1. hexagonal Pt$_{3}$Ag (#187): WC density of states within about 0.2 eV of the Fermi level 1.158 states/eV per atom, mean Fermi velocity 4.056 10⁵ m/s
2. rhombohedral V$_{2}$CGe (#166): SevenNet-0 (machine-learned potential) energy of formation -0.55 eV per atom